Computed values

Formula  System  Functional  Remark  +1/0 CTL referenced to the VBM of amorphous Al₂O₃ [eV]
interstitial H near the interface of amorphous Al2O3 on amorphous SiO2  0.7 Å into the amorphous SiO2 from interface 1, bonded to 1 O at charge +1, bonded to 2 Al at charge -1  TASK  one site in one model; a metastable level in HSE06; the same calculation in HSE06 missed its lab check  4.53